First-principles data

| compound | space group | case | theory | remark | result |
|---|---|---|---|---|---|
| Ca2Ta2O7 | C2/m | (010) surface, Ca termination above 2 O | DFT (r2SCAN) | - | occupied surface-state energy relative to the VBM 0.17 eV; directionally averaged tensile surface stress 0.2 N/m |
| ZrNiH3 | Cmcm | neutral zirconium monovacancy, Zr-rich | DFT (r2SCAN) | - | ΔE_f 3.78 eV |
| RbDyS2 | R-3m | Dy vacancy, in the growth that favours it most | r2SCAN+rVV10 with HSE06 band edges | further charges may be stable | formation energy E_f of the defect with charge -3 for a Fermi level at the top of the valence band 7.60 eV |
| Li2CdSiO4 | Pmn21 | (110) surface, Cd termination above O | DFT (r2SCAN) | - | out-of-plane displacement of outer cadmium atoms (positive away from the slab centre) -0.29 Å |
| Na2Cr2O7 | P-1 | (011) surface, half a layer of O termination above O, Cr, half a layer of O and Na2CrO3 | DFT (r2SCAN) | - | occupied surface-state energy relative to the VBM 0.22 eV; directionally averaged tensile surface stress 0.1 N/m |
| Tl3SbS3 | R3m | self-trapped hole | r2SCAN+rVV10 | no self-trapped carrier was found | self-trapping energy 0.00 eV |
| HgCd2SeS2 | Cmc21 | indium-on-cadmium substitution, in the growth that favours it most | r2SCAN+rVV10 with HSE06 band edges | - | formation energy E_f of the defect with charge +1 for a Fermi level at the top of the valence band -1.05 eV; formation energy E_f of the defect with charge 0 for a Fermi level at the top of the valence band 0.33 eV |
| ErP | Fm-3m | dilute Al solute | DFT (r2SCAN) | it replaces Er | dissolution enthalpy under solute-saturated conditions 1.83 eV; volume change ΔV -9.7 Å³ per solute atom |
| wurtzite GaN | - | magnesium–vacancy defect pair (Mg(Ga)–V(Ga)) | hybrid DFT (HSE06) | Mg_Ga–v_Ga can rearrange into a lower defect | E(-/2-) - E_VBM 1.67 eV; E_CBM - E(-/2-) 1.53 eV; E(2-/3-) - E_VBM 2.19 eV; E_CBM - E(2-/3-) 1.00 eV |
| K-phase YSiO2N | C2/c | Eu on Y's site, site 4a at 0 0 0 | r2SCAN with HSE06 band edges | By its imaginary polar vibration the perfect crystal would distort at 0 K, and these numbers are for the undistorted form | E(+/0) - E_VBM 0.76 eV; E_CBM - E(+/0) 5.01 eV; E(0/-) - E_VBM 3.36 eV; E_CBM - E(0/-) 2.41 eV |
| CaSc3Rh4 | R-3m | (01-12) surface, half a layer of Sc termination above 2 Rh | DFT (r2SCAN) | - | surface energy σ 1.75 J m-2 |
| Cs3Zr7BCl20 | R-3c | (01-12) surface, Cl termination above Cl and, on the other side, 2 Cl termination above Zr | r2SCAN+rVV10 | - | surface energy averaged over both terminations 0.23 J m-2; E_CBM − E_SS (lowest unoccupied surface state) 0.21 eV; tensile surface stress averaged over both faces and all in-plane directions 0.2 N/m |
| ordered BeGeAs0.5P1.5 | C2 | vanadium-on-germanium substitution | r2SCAN with HSE06 band edges | - | E(0/-) - E_VBM 0.63 eV; E_CBM - E(0/-) 0.85 eV |
| BaLa2ZnS5 | I4/mcm | barium antisite on the lanthanum site, in the growth that favours it most | r2SCAN with HSE06 band edges | further charges may be stable | formation energy with the Fermi level at midgap 0.23 eV |
| NbSe2 | P63/mmc | - | r2SCAN+rVV10 | - | layer exfoliation energy 22.3 meV/Å²; E_exf 78 meV/atom; monolayer ionization energy 5.60 eV; electron affinity (EA) of a single layer 5.52 eV |
| Nb3B2 | P4/mbm | dilute Zr solute on Nb's site | DFT (r2SCAN) | with a chemical potential of -0.16 eV for the replaced atom | solution enthalpy referenced to the pure solute element 0.28 eV |
| Ca3In2As4 | Pnnm | (110) surface, As termination above In, Ca and As, from the bulk band edges | r2SCAN+rVV10 | - | ionization energy 4.51 eV |
| Ti5NbSb2 | P-4m2 | (100) surface, ending in half a plane of Ti over TiNbSb | DFT (r2SCAN) | - | work function 3.48 eV |
| Co3Ga2Ge | Cmmm | (010) surface, Ga termination above Co | DFT (r2SCAN) | - | sphere-integrated magnetisation of the outermost cobalt atoms 0.74 μB |
| MgPdAgGa | F-43m | (111) surface, Ag termination above Ga and, on the other side, Mg termination above Pd | DFT (r2SCAN) | - | surface energy averaged over both terminations 1.09 J m-2; tensile surface stress averaged over both faces and all in-plane directions 2.4 N/m |
| ordered ZnTe0.25Se0.75 | R3m | selenium antisite on the zinc site, site 3a at 0 0 0.49 | r2SCAN+rVV10 with HSE06 band edges | further charges may be stable | ZPL for capture of a valence-band hole (initial charge state -1) 0.90 eV; relaxation energy for hole capture in charge state -1 0.82 eV; mean phonon energy ħω for hole capture at q = -1 13 meV; lower bound on the electron–phonon coupling strength (Huang–Rhys S) for hole capture at defect charge -1 65.1; classical barrier ΔE_b for non-radiative hole capture in the -1 charge state 0.00 eV |
| zinc-blende AlAs | F-43m | carbon–vacancy defect pair (C(As)–V(Al)) | hybrid DFT (HSE06) | C_As–v_Al can rearrange into a lower defect; shallow levels aren't counted | lowest stable q -3 e |
| Li5TlO4 | P42/nmc | Tl on Li's site, site 8f at 0.12 0.88 0.25 | r2SCAN with HSE06 band edges | further charges may be stable | E(2+/+) - E_VBM 2.11 eV; E_CBM - E(2+/+) 1.19 eV; E(+/0) - E_VBM 2.34 eV; E_CBM - E(+/0) 0.96 eV |
| Pb6B10O21 | P-1 | lead interstitial | hybrid DFT (HSE06) | - | E(-/2-) - E_VBM 3.42 eV; E_CBM - E(-/2-) 0.94 eV |